First-principles data

Formula	Case	Functional	Remark	Result
amorphous Si3N4 with 4.3 F and 4.3 NH per nm²	etch step (*N)SiF3 + FNO(g) → *N(NO) + SiF4(g) (FNO breaking the last Si-N back bond; once the site has reacted with 2 HF), at the Si that starts bonded to F at 1.57, F at 1.58, F at 1.58 and N at 1.67 Å, whose 1.67 Å bond breaks, 1.16 nm² cell	transition-state theory on r²SCAN+rVV10	this method missed its lab check on barriers; a lower path may exist; its edge-sharing tetrahedra may be unusually reactive; one patch of a glass that a learned potential made; one site of one small amorphous model; the surface is metastable, as it has a lower form	log base 10 of the number of barrier crossings per second per open site from the gas at 25 °C and 1 Torr 0.6; log base 10 of the number of barrier crossings per second per open site from the gas at 250 °C and 1 Torr 0.6; log base 10 of the number of barrier crossings per second per open site from the gas at 600 °C and 1 Torr 0.8; common logarithm of the rate coefficient in s⁻¹ for crossing the barrier from the adsorbed state at 25 °C 4.1; common logarithm of the rate coefficient in s⁻¹ for crossing the barrier from the adsorbed state at 250 °C 7.2; common logarithm of the rate coefficient in s⁻¹ for crossing the barrier from the adsorbed state at 600 °C 8.8
CCCCC* → CCCC* + C* on Si-terminated Mo3Si(110)	-	optB88-vdW//rev-vdW-DF2	not checked against measurements	reaction energy with each species adsorbed separately 1.01 eV
TS for gas-phase protolytic ligand exchange between Zn(C2H5)2 and HN(CH3)2 forming Zn(N(CH3)2)(C2H5) with release of C2H6	on the singlet potential energy surface	ωB97X-D3(BJ)	-	unsigned imaginary frequency ν_i 1576 cm^-1; Zn···H separation in the additional bonding contact between the reactants 1.87 angstrom; Zn-H Mayer bond order (extra bond between the reactants) 0.15; total Hirshfeld charge of the reactant 1 fragment 0.06 e
ZrO2 (polar orthorhombic, Pca2_1) co-doped with Gd on 6.25% and Ge on 3.12% of cation sites, with charge-compensating vacancies on 1.56% of the O sublattice	zero stress, single Zr29Gd2GeO63 SQS, homogeneous polarization switching via Pbcm, O ions crossing the cation planes	DFT (PBEsol)	not checked against measurements	polarisation switching barrier 124.3 meV per formula unit; ΔE(reversed − initial), same dopant site occupancy 7.4 meV per formula unit; spontaneous polarisation along c, taken as half the switched charge 69.7 μC cm⁻²
the gas-phase dissociation SiCl3(NHtBu)⁻ → SiCl2(NHtBu)⁻ + Cl	-	ωB97M-V//ωB97X-D3(BJ)	not checked against measurements	dissociation energy at 0 K 2.69 eV
bare (001) surface of monoclinic HfO2	surface Hf atom (bonded to 4 O, and to N of the adsorbate; 0.8 Å below the adsorbate-free surface's top heavy atom) beside intact adsorbed pyridine, surface coverage 0.95 nm⁻²	r²SCAN+rVV10	the surface is metastable, as it has a lower form; a bond of the surface opens	minimum bond distance r_min(Hf–O) 1.91 angstrom; max. Hf-O bond distance 2.13 angstrom; d(Hf–N_ads) 2.28 angstrom
Si-Si bond-breaking attack of HF2⁻(aq) on the Si(OH)3-SiH2OH cluster model of silicon	with 3 extra explicit water molecules and 1 M etchant, via an associative route	ωB97M-V/C-PCM//B3LYP-D4	this method missed its lab check	product-complex free energy at 25 °C, referenced to the free reactants -136.2 kJ/mol
4H-carborundum	Au substitutional on C (Au_C), 4H host, defect with net charge +1 on the hexagonal carbon lattice site	hybrid DFT (HSE06)	from a small supercell, whose images affect the defect strongly	d_NN(Au–Si) 2.23 angstrom; spring constant for stretching between gold and the closest silicon atom 17.1 eV/Å²; Au–Si distance (2nd to 4th nearest Si atoms) 2.26 angstrom; bond-stretching force constant between gold and each of its 2nd to 4th closest silicon atoms 12.9 eV/Å²
amorphous 3:1:2 indium-gallium-zinc oxide	O atom (bonded to 3 In and 1 Zn; 3.78 Å from the defect) at an O vacancy holding two H (charge +2; as one H on metal and a hydroxyl; the missing O was bonded to 2 In and 1 Ga; nearest metals Ga at 1.8 Å, In at 2.2 Å, In at 2.4 Å, Ga at 3.4 Å and Zn at 3.5 Å)	DFT (r2SCAN)	such values missed their lab check; a learned potential made the glass; the sign means little, as η is near 1	¹⁷O NMR quadrupolar coupling parameter C_Q -1.50 MHz; η (EFG) 0.96
amorphous 2:2:1 indium-gallium-zinc oxide	O atom (bonded to 1 In, 1 Ga and 1 Zn; 3.42 Å from the defect) at interstitial H (charge -1; as a hydroxyl; nearest metals Ga at 2.6 Å, In at 2.6 Å, Ga at 2.6 Å, In at 2.7 Å and Ga at 3.1 Å)	DFT (r2SCAN)	such values missed their lab check; a learned potential made the glass; it may ionize in a larger cell; metals trap two of the electrons, and in HSE06 such forms are almost never as stable as charge +1	¹⁷O NMR quadrupolar coupling parameter C_Q -3.70 MHz; η (EFG) 0.70
polar orthorhombic (Pca21) ZrO2 with Al on 3.12% of the cation sites, Gd on 3.12% of the cation sites and compensating vacancies on 1.56% of the O sites	stress-free, one quasi-random Zr30AlGdO63 cell	DFT (LDA)	not checked against measurements	a 5.215 angstrom; b-axis lattice constant 5.028 angstrom; lattice constant c 5.051 angstrom
a-SiOₓ (x = 1.5, Si44O66 model)	reaction Si-Si + HF → Si-F + H-Si of one molecule with one Si-Si bond, one site selected for a low-lying transition state, d(Si–Si) = 2.42 Å, attacked Si with 2 O and 2 Si neighbors, leaving Si with 2 O and 2 Si, ∠ at the latter = 101°, 105° and 125° from this bond	r²SCAN on r²SCAN+rVV10 geometries	the same calculation in r2SCAN+rVV10 missed its lab check on reaction energies; the glass is a bond-switching model	Δ_rE relative to the infinitely separated molecule and glass, negative if exoergic -1.72 eV
Sb segregant at the coincidence interface between Cu(111) and β-Si3N4(0001)	minimum-energy site, areal solute density 1/0.50 nm⁻², commensurate 9:1 surface cells, θ = 0°, ε(Si3N4) = -0.3%, -0.3%	DFT (r2SCAN)	an idealized interface, with no sites tried inside the Si3N4	solute-to-nearest-Cu distance for the Sb solute 2.55 angstrom; solute-to-nearest-N distance for the Sb solute 3.43 angstrom; q_Bader of the Sb solute 0.10 e; atomic magnetic moment of the Sb solute, Hirshfeld partitioning 0.00 Bohr magnetons; site volume of the Sb solute from Voronoi tessellation 14.7 Å3
InGaZnO4 in the amorphous state	O atom (bonded to 2 Ga and 1 Zn; 2.86 Å from the defect) at interstitial H (charge -1; as H on metal; nearest metals In at 1.8 Å, In at 2.0 Å, Ga at 2.7 Å, Zn at 2.7 Å and Zn at 3.0 Å)	LAK on r²SCAN geometries	such values missed their lab check; a learned potential made the glass; usually not the lowest form at this charge; includes a lasting rearrangement of the glass	¹⁷O NMR quadrupolar coupling parameter C_Q 3.97 MHz
gaseous SnCl4(py)⁻	doublet, anion of: tetrachloro(pyridine)tin	ωB97X-D3(BJ)	-	charge on the Sn atom from Hirshfeld population analysis (HPA) 0.35 e; minimum Hirshfeld charge on a single Cl atom -0.36 e; maximum Hirshfeld atomic charge q_max(Cl) -0.30 e; Hirshfeld charge on the pyridine ligand 0.01 e; Hirshfeld ρ_s(Sn) 0.41; lowest Hirshfeld spin population (N_α − N_β) on one Cl atom 0.05
bare TiN(100)	reaction RuO4 → RuO3* + O* at a full inhibitor layer of benzenethiol (bound by PhSH → C6H5S* + ½ H2; 2.8 per nm²), less one molecule per cell,, 1.78 nm² cell	rev-vdW-DF2//r²SCAN+rVV10	not checked against measurements; other bonds change too; the inhibitors move aside, over an unknown barrier	reaction energy from the separated reactants to the adsorbed products -6.60 eV